- V at the hcp Ru Σ7 (21-30)[0001] symmetric tilt GB, segregation site: most open Ru, boundary area per solute atom = 0.61 nm²: r2SCAN (remark: this method missed its lab check) solute binding energy relative to a substitutional site in bulk Ru, negative if bound -0.22 eV